Calculated properties

Formula	Symmetry	Case	Functional	Remark	Result
rutile TiO2	P42/mnm	Pd on Ti's site, charge +2, spin 1, about Cs symmetry, nucleus: O with 3 Ti at 1.93 to 2.10 Å, 2.69 Å from the atom with the most spin	HSE	a lower, rearranged state exists	¹⁷O A$_{iso}$ -6.69 MHz; ¹⁷O anisotropic HFCC A$_{aniso}$ (A∥ = A$_{iso}$ + 2A_aniso) 3.27 MHz; ¹⁷O quadrupole coupling constant -1.89 MHz; quadrupole asymmetry parameter 0.84; net spin within the atom's Voronoi cell 0.071 electrons; s contribution to the site's PAW-sphere spin magnetisation 0.002 electrons
monoclinic HfO$_2$	-	rhodium interstitial, charge 0, spin 1/2, about C1 symmetry, nucleus: O with 3 Hf at 2.09 to 2.23 Å and 1 Rh at 2.11 Å, 2.11 Å from the atom with the most spin	PBEsol on HSE06 geometries	this charge is never the stable one	¹⁷O A$_{iso}$ -20.1 MHz; ¹⁷O anisotropic HFCC A$_{aniso}$ (A∥ = A$_{iso}$ + 2A_aniso) -10.6 MHz; ¹⁷O quadrupole coupling constant -3.16 MHz; net spin within the atom's Voronoi cell 0.064 electrons
theta-Al$_2$O$_3$	-	defect pair of aluminum-site magnesium and aluminum-site hafnium, charge -1, spin 1/2, on the Al site with 6 O at a mean 1.93 Å and the Al site with 6 O at a mean 1.93 Å, about C1 symmetry, nucleus: O with 2 Al at 1.75 to 1.82 Å and 1 Hf at 2.05 Å, 2.05 Å from the atom with the most spin	HSE	-	¹⁷O A$_{iso}$ -31.3 MHz; ¹⁷O anisotropic HFCC A$_{aniso}$ (A∥ = A$_{iso}$ + 2A_aniso) -8.42 MHz; ¹⁷O quadrupole coupling constant -1.26 MHz; quadrupole asymmetry parameter 0.32; net spin within the atom's Voronoi cell 0.079 electrons; s contribution to the site's PAW-sphere spin magnetisation 0.003 electrons
ZrSiO4	I41/amd	Al on Si's site next to F on O's site, charge -1, spin 1/2, about Cs symmetry, nucleus: O with 1 Si at 1.62 Å and 2 Zr at 2.15 to 2.34 Å, 2.34 Å from the atom with the most spin	r2SCAN on HSE06 geometries	in a test radical the isotropic part was over 25% off the all-electron value	¹⁷O A$_{iso}$ 0.95 MHz; ¹⁷O anisotropic HFCC A$_{aniso}$ (A∥ = A$_{iso}$ + 2A_aniso) -0.18 MHz
tetragonal SrTiO$_3$	-	defect pair of titanium-site scandium and strontium-site sodium, charge -1, spin 1/2, about C1 symmetry, nucleus: O with 2 Ti at 1.90 to 2.08 Å and 2 Sr at 2.64 to 2.67 Å, 2.6 Å from the atom with the most spin	HSE	this charge is never the stable one; some of the distortion may be the host's own	¹⁷O A$_{iso}$ -16.5 MHz; ¹⁷O anisotropic HFCC A$_{aniso}$ (A∥ = A$_{iso}$ + 2A_aniso) -18.5 MHz; ¹⁷O quadrupole coupling constant -2.21 MHz; quadrupole asymmetry parameter 0.71; net spin within the atom's Voronoi cell 0.110 electrons; s contribution to the site's PAW-sphere spin magnetisation 0.003 electrons
indium gallium zinc oxide (InGaZnO$_4$)	P2/m, monoclinic	defect pair of gallium-site tin and zinc-site lithium, Ga and Zn ordered in rows, charge +1, spin 1/2, about C1 symmetry, nucleus: O with 2 Ga at 1.97 to 1.98 Å and 1 Li at 2.14 Å, with the most spin	r2SCAN on HSE06 geometries	in a test radical the isotropic part was over 25% off the all-electron value	¹⁷O A$_{iso}$ -90.6 MHz; ¹⁷O anisotropic HFCC A$_{aniso}$ (A∥ = A$_{iso}$ + 2A_aniso) -98.4 MHz
monoclinic ZrO$_2$	P2$_1$/c, monoclinic	zirconium-site chromium, charge -2, spin 2, about C1 symmetry, nucleus: O with 1 Cr at 2.00 Å and 2 Zr at 2.00 to 2.10 Å, 2.0 Å from the atom with the most spin	r2SCAN on HSE06 geometries	in a test radical the isotropic part was over 25% off the all-electron value	¹⁷O A$_{iso}$ 1.91 MHz; ¹⁷O anisotropic HFCC A$_{aniso}$ (A∥ = A$_{iso}$ + 2A_aniso) 0.37 MHz
alpha-quartz SiO2	P3221	Hf on Si's site next to S on O's site, charge +1, spin 1/2, about C1 symmetry, nucleus: O with 1 Si at 1.61 Å and 1 Hf at 1.93 Å, 2.81 Å from the atom with the most spin	PBEsol on HSE06 geometries	-	¹⁷O A$_{iso}$ -14.8 MHz; ¹⁷O anisotropic HFCC A$_{aniso}$ (A∥ = A$_{iso}$ + 2A_aniso) -7.76 MHz; ¹⁷O quadrupole coupling constant -2.49 MHz; net spin within the atom's Voronoi cell 0.051 electrons
rock-salt MgO	-	defect pair of oxygen-site fluorine and magnesium-site boron, charge -1, spin 1/2, about Cs symmetry, nucleus: O with 5 Mg at 1.95 to 2.05 Å, 2.82 Å from the atom with the most spin	r2SCAN on HSE06 geometries	in a test radical the isotropic part was over 25% off the all-electron value	¹⁷O A$_{iso}$ -52.9 MHz; ¹⁷O anisotropic HFCC A$_{aniso}$ (A∥ = A$_{iso}$ + 2A_aniso) -5.94 MHz
β-Ga2O3	C2/m	Ca on Ga's site next to Cl on O's site, charge +1, spin 1/2, on the O site with 3 Ga at a mean 1.91 Å and the Ga site with 6 O at a mean 2.00 Å, about C1 symmetry, nucleus: O with 2 Ga at 1.91 to 2.07 Å and 1 Ca at 2.36 Å, with the most spin	r2SCAN on HSE06 geometries	in a test radical the isotropic part was over 25% off the all-electron value	¹⁷O A$_{iso}$ -91.2 MHz; ¹⁷O anisotropic HFCC A$_{aniso}$ (A∥ = A$_{iso}$ + 2A_aniso) -111 MHz
HfSiO$_4$	I4$_1$/amd, tetragonal	defect pair of hafnium-site titanium and oxygen-site fluorine, charge 0, spin 1/2, about Cs symmetry, nucleus: O with 1 Si at 1.62 Å, 1 Ti at 2.01 Å and 1 Hf at 2.21 Å, 2.01 Å from the atom with the most spin	DD-PBE0 on HSE06 geometries	-	¹⁷O A$_{iso}$ 6.05 MHz; ¹⁷O anisotropic HFCC A$_{aniso}$ (A∥ = A$_{iso}$ + 2A_aniso) -1.48 MHz; net spin within the atom's Voronoi cell 0.014 electrons
ordered Hf$_{0.5}$Zr$_{0.5}$O$_2$	Pc, monoclinic	defect pair of the oxygen self-interstitial and hafnium-site silicon, polar orthorhombic phase, Hf and Zr in alternate (001) planes, charge -1, spin 1/2, about C1 symmetry, nucleus: O with 1 Si at 1.75 Å, 1 O at 1.98 Å and 2 Zr at 2.14 to 2.29 Å, part of the defect and with the most spin	PBEsol on HSE06 geometries	this charge is never the stable one	¹⁷O A$_{iso}$ -47.8 MHz; ¹⁷O anisotropic HFCC A$_{aniso}$ (A∥ = A$_{iso}$ + 2A_aniso) -72.7 MHz; net spin within the atom's Voronoi cell 0.442 electrons
rutile SnO2	P42/mnm	N on O's site next to N on O's site, charge +1, spin 1/2, about C1 symmetry, nucleus: O with 3 Sn at 2.06 Å, 3.73 Å from the atom with the most spin	HSE	this charge is never the stable one	¹⁷O A$_{iso}$ -7.85 MHz; ¹⁷O anisotropic HFCC A$_{aniso}$ (A∥ = A$_{iso}$ + 2A_aniso) -2.94 MHz; ¹⁷O quadrupole coupling constant 6.70 MHz; quadrupole asymmetry parameter 0.04; net spin within the atom's Voronoi cell 0.016 electrons; s contribution to the site's PAW-sphere spin magnetisation 0.001 electrons
cubic Y$_2$O$_3$	Ia-3, cubic	defect pair of yttrium-site germanium and yttrium-site calcium, charge +2, spin 1, on the Y site with 6 O at a mean 2.28 Å and the Y site with 6 O at a mean 2.28 Å, about C1 symmetry, nucleus: O with 4 Y at 2.20 to 2.36 Å, 2.76 Å from the atom with the most spin	DD-PBE0 on HSE06 geometries	-	¹⁷O A$_{iso}$ -6.68 MHz; ¹⁷O anisotropic HFCC A$_{aniso}$ (A∥ = A$_{iso}$ + 2A_aniso) -5.34 MHz; ¹⁷O quadrupole coupling constant 0.93 MHz; net spin within the atom's Voronoi cell 0.059 electrons
alpha-quartz GeO$_2$	P3$_1$21, trigonal	defect pair of germanium-site yttrium and oxygen-site fluorine, charge -1, spin 1/2, about C1 symmetry, nucleus: O with 1 Ge at 1.69 Å and 1 Y at 2.09 Å, 3.38 Å from the atom with the most spin	r2SCAN on HSE06 geometries	this charge is never the stable one; in a test radical the isotropic part was over 25% off the all-electron value	¹⁷O A$_{iso}$ -18.8 MHz; ¹⁷O anisotropic HFCC A$_{aniso}$ (A∥ = A$_{iso}$ + 2A_aniso) -1.34 MHz
wurtzite ZnO	P6$_3$mc, hexagonal	defect pair of a hydrogen interstitial and zinc-site silver, charge +1, spin 1/2, about Cs symmetry, nucleus: O with 3 Zn at 2.01 Å and 1 Ag at 2.17 Å, 2.17 Å from the atom with the most spin	DD-PBE0 on HSE06 geometries	sensitive to the k-mesh	¹⁷O A$_{iso}$ -54.1 MHz; ¹⁷O anisotropic HFCC A$_{aniso}$ (A∥ = A$_{iso}$ + 2A_aniso) -39.3 MHz; ¹⁷O quadrupole coupling constant -4.72 MHz; net spin within the atom's Voronoi cell 0.237 electrons